Calculated properties

Compound  Case  Functional  Remark  Result
amorphous HfO2 with 6.7 OH per nm²  reaction O-H* + GaMe3 → O-GaMe2* + CH4 (GaMe3 = trimethylgallium) at a full inhibitor layer of (dimethylamino)trimethylsilane (bound by SiMe3(NMe2) + H* → SiC3H9* + C2H7N; 2.5 per nm²), 1.19 nm² cell  HSE06-D3(BJ)//r2SCAN+rVV10  not checked against measurements; one patch of a glass that a learned potential made  transition-state energy relative to the separated reactants -0.19 eV; reaction barrier from the adsorbed state 0.67 eV; shift of the transition-state energy by the inhibitor, inhibited less uninhibited surface, each at its best site 0.40 eV; energy of the adsorbed products relative to the separated reactants -1.67 eV; overall reaction energy, separated reactants to separated products -1.64 eV
bare W(110) slab  reaction [C4H9S]* + WCl5 → Cl* + [C4H9S]WCl4 at a full inhibitor layer of butanethiol (bound by BuSH → C4H9S* + ½ H2; 6.1 per nm²), 1.48 nm² of surface per supercell  rev-vdW-DF2//r2SCAN+rVV10  not checked against measurements; a higher saddle may lie on the way; an inhibitor lifts off the surface, over an unknown barrier; includes a rearrangement of the surface; the top may be a constrained point on the way into the layer  transition-state energy relative to the separated reactants 1.69 eV
bare (100) face of TiN  reaction ZrCl4 → ZrCl3* + Cl* at a full inhibitor layer of aniline (bound by aniline → C6H6N* + ½ H2; 4.5 per nm²), 1.78 nm² of surface per supercell  r2SCAN+rVV10  not checked against measurements; other bonds change too; the inhibitors move aside, over an unknown barrier; the top may be a constrained point on the way into the layer  transition-state energy relative to the separated reactants 1.14 eV; shift of the transition-state energy by the inhibitor, inhibited less uninhibited surface, each at its best site 3.51 eV
bare Ru(0001)  reaction Hf(NMe2)4 → C8H23HfN4* + H* (by C-H scission; Hf(NMe2)4 = tetrakis(dimethylamido)hafnium) at a full inhibitor layer of butyl(dimethylamino)dimethylsilane (bound by SiMe2(nBu)(NMe2) → SiC8H20N* + ½ H2; 1.9 per nm²), less one molecule per cell,, 1.57 nm² cell  optB88-vdW//r2SCAN+rVV10  not checked against measurements; a higher saddle may lie on the way; an unconfirmed saddle; the inhibitors move aside, over an unknown barrier  transition-state energy relative to the separated reactants -1.62 eV; reaction barrier from the adsorbed state 0.37 eV; shift of the transition-state energy by the inhibitor, inhibited less uninhibited surface, each at its best site 1.11 eV
SiOCH, modeled as methylated amorphous SiO2 with 2.8 Si-CH3 and 1.4 OH per nm²  reaction O-[C3H9Si]* + TiI4 → O-TiI3* + [C3H9Si]I at a full inhibitor layer of (dimethylamino)trimethylsilane (bound by SiMe3(NMe2) + H* → SiC3H9* + C2H7N; 0.7 per nm²), 1.45 nm² of surface per supercell  ωB97M-V//r2SCAN+rVV10  not checked against measurements; one patch of a glass that a learned potential made; the slab may have a lower form  transition-state energy relative to the separated reactants 1.34 eV; reaction barrier from the adsorbed state 2.06 eV; energy of the adsorbed products relative to the separated reactants -0.68 eV; overall reaction energy, separated reactants to separated products -0.17 eV
bare Cu(111) slab  reaction HfCl4 → HfCl3* + Cl* at a full inhibitor layer of CF3C2H4SH (bound by CF3C2H4SH → C3H4SF3* + ½ H2; 6.1 per nm²), 1.48 nm² of surface per supercell  r2SCAN+rVV10  not checked against measurements; a higher saddle may lie on the way; a surface atom is drawn up, over an unknown barrier; an unconfirmed saddle  transition-state energy relative to the separated reactants 2.81 eV; reaction barrier from the adsorbed state 3.15 eV; shift of the transition-state energy by the inhibitor, inhibited less uninhibited surface, each at its best site 3.92 eV
(110)-oriented silicon terminated with one hydrogen per topmost surface atom  reaction Si-H* + MoOCl4 → Si-(MoOCl4·H)*, 1.25 nm² of surface per supercell  rev-vdW-DF2//r2SCAN+rVV10  r2SCAN+rVV10 missed its lab check on barriers; the path was followed in a higher electronic state  transition-state energy relative to the separated reactants 0.50 eV